Computed values

[a mean-field microkinetic model on rev-vdW-DF2 (worse than guessing on published processes)] thermal ALD of Al3Sc on Al/Sc-terminated Al3Sc(111) from Sc(Me-amd)Cp2, then AlH(CH3)2, doses: 10 Pa for 2 s then 100 Pa for 10 s, with 5 s purges, Me-amd: N,N'-dimethylacetamidinate (remark: this model missed its lab check; the model has no sink for the precursor's carbon, so any that stays limits growth; no growth of Al3Sc, with solid AlN favoured; that may be false, as this functional puts deposition too far uphill; the co-reactant alone keeps depositing its own metal; not yet steady): net Al loading per cycle at T = 100 °C = 0.62 atoms/nm², net Sc loading per cycle at T = 100 °C = 0.00 atoms/nm²
[a mean-field microkinetic model on rev-vdW-DF2 (worse than guessing on published processes)] CoAl-on-CoAl(110) thermal ALD (Al/Co-terminated starting surface, CoH(PF3)4 pulse, then Al(CH3)3 pulse, then H2 pulse), doses: 10 Pa for 2 s then 100 Pa for 10 s then 100 Pa for 10 s, with 5 s purges (remark: this model missed its lab check; growth from the precursor alone may be false; no growth of CoAl, with solid Co2P favoured; that may be false, as this functional puts deposition too far uphill): net Al loading per cycle at T = 100 °C = 0.00 atoms/nm², net Co loading per cycle at T = 100 °C = 0.00 atoms/nm²
[a mean-field microkinetic model on r2SCAN+rVV10//rev-vdW-DF2 (worse than guessing on published processes)] thermal ALD of NiAl on Al/Ni-terminated NiAl(110) from Ni(acac)2, then AlH3(N(CH3)3), doses: 10 Pa for 2 s then 100 Pa for 10 s, with 5 s purges, acac: acetylacetonate (remark: this model missed its lab check; the model has no sink for the precursor's carbon, so any that stays limits growth; saturation is unsure, as dense layers rebuild the surface; no growth of NiAl, with solid Al2O3 favoured; that may be false, as this functional puts deposition too far uphill; the co-reactant alone keeps depositing its own metal; not yet steady): net Al loading per cycle at T = 100 °C = 0.19 atoms/nm², net Ni loading per cycle at T = 100 °C = 0.00 atoms/nm²
[a mean-field microkinetic model on rev-vdW-DF2 (worse than guessing on published processes)] thermal ALD of RuAl on Al-terminated RuAl(100) from Ru(tmm)(CO)3, then AlH3(N(CH3)3), doses: 10 Pa for 2 s then 100 Pa for 10 s, with 5 s purges, tmm: trimethylenemethane (remark: this model missed its lab check; growth from the precursor alone may be false; the model has no sink for the precursor's carbon, so any that stays limits growth; some by-products' volatility is assumed; no growth of RuAl, with solid C favoured; that may be false, as this functional puts deposition too far uphill; not yet steady): net Al loading per cycle at T = 100 °C = 0.012 atoms/nm², net Ru loading per cycle at T = 100 °C = 0.00 atoms/nm²
[a mean-field microkinetic model on r2SCAN+rVV10//rev-vdW-DF2 (worse than guessing on published processes)] thermal ALD of Al3Ta on Al-terminated Al3Ta(110) from TaCl5, then AlH3(N(CH3)3), doses: 10 Pa for 2 s then 100 Pa for 10 s, with 5 s purges (remark: this model missed its lab check; some by-products' volatility is assumed; saturation is unsure, as dense layers rebuild the surface; the cycles deposit an excess of the co-reactant's metal, off the film's composition; the amount may depend on the film's assumed reach; the co-reactant alone keeps depositing its own metal): net Al loading per cycle at T = 300 °C = 10000 atoms/nm², net Ta loading per cycle at T = 300 °C = 1.9 atoms/nm², net Al loading per cycle at T = 400 °C = 380000 atoms/nm², net Ta loading per cycle at T = 400 °C = 4.7 atoms/nm²
[a mean-field microkinetic model on RPBE//rev-vdW-DF2 (worse than guessing on published processes)] thermal ALD of CuAl2 on Al-terminated θ-CuAl2(001) from Cu(hfac)(vtms), then AlI3, then H2, doses: 10 Pa for 2 s then 100 Pa for 10 s then 100 Pa for 10 s, with 5 s purges, hfac: hexafluoroacetylacetonate, vtms: vinyltrimethylsilane, SiC5H12 (remark: this model missed its lab check; the model has no sink for the precursor's carbon, so any that stays limits growth; saturation is unsure, as dense layers rebuild the surface; etching; that may be false, as this functional puts deposition too far uphill; the amount may depend on the film's assumed reach; etching may be this functional's error): net Al loading per cycle at T = 400 °C = -10 atoms/nm², net Cu loading per cycle at T = 400 °C = -5.0 atoms/nm²
[a mean-field microkinetic model on rev-vdW-DF2 (worse than guessing on published processes)] thermal ALD of TiAl on Al-terminated γ-TiAl(110) from Ti(N(CH3)2)3Cp, then Al(N(CH3)2)3, then H2, doses: 10 Pa for 2 s then 100 Pa for 10 s then 100 Pa for 10 s, with 5 s purges (remark: this model missed its lab check; the model has no sink for the precursor's carbon, so any that stays limits growth; saturation is unsure, as dense layers rebuild the surface; no growth of TiAl, with solid TiC favoured; that may be false, as this functional puts deposition too far uphill; not yet steady): net Al loading per cycle at T = 300 °C = -0.018 atoms/nm², net Ti loading per cycle at T = 300 °C = 0.00 atoms/nm², net Al loading per cycle at T = 400 °C = 0.00 atoms/nm², net Ti loading per cycle at T = 400 °C = 0.00 atoms/nm²
[a mean-field microkinetic model on RPBE//rev-vdW-DF2 (worse than guessing on published processes)] thermal ALD of RhAl on Al/Rh-terminated RhAl(110) from Rh(acac)(CO)2, then Al(CH3CH(CH2)CH3)3, doses: 10 Pa for 2 s then 100 Pa for 10 s, with 5 s purges, acac: acetylacetonate (remark: this model missed its lab check; the model has no sink for the precursor's carbon, so any that stays limits growth; saturation is unsure, as dense layers rebuild the surface; no growth of RhAl, with solid Al2O3 favoured; that may be false, as this functional puts deposition too far uphill; not yet steady): net Al loading per cycle at T = 400 °C = 0.00 atoms/nm², net Rh loading per cycle at T = 400 °C = 0.010 atoms/nm²
[a mean-field microkinetic model on r2SCAN+rVV10//rev-vdW-DF2 (worse than guessing on published processes)] thermal ALD of Al3Ti on Al-terminated Al3Ti(110) using Ti(C6H6)2 and then Al(C2H5)3, doses: 10 Pa for 2 s then 100 Pa for 10 s, with 5 s purges (remark: this model missed its lab check; the model has no sink for the precursor's carbon, so any that stays limits growth; saturation is unsure, as dense layers rebuild the surface; no growth of Al3Ti, with solid TiC favoured; that may be false, as this functional puts deposition too far uphill; not yet steady): net Al loading per cycle at T = 300 °C = 0.0065 atoms/nm², net Ti loading per cycle at T = 300 °C = 0.00 atoms/nm²
[a mean-field microkinetic model on rev-vdW-DF2 (worse than guessing on published processes)] thermal ALD of IrAl on Al/Ir-terminated IrAl(110) from Ir(C2H4)2Cp, then AlH3(N(CH3)3), doses: 10 Pa for 2 s then 100 Pa for 10 s, with 5 s purges (remark: this model missed its lab check; the model has no sink for the precursor's carbon, so any that stays limits growth; the cycles deposit an excess of the co-reactant's metal, with solid C favoured; the co-reactant alone keeps depositing its own metal): net Al loading per cycle at T = 200 °C = 1400 atoms/nm², net Ir loading per cycle at T = 200 °C = 0.0075 atoms/nm²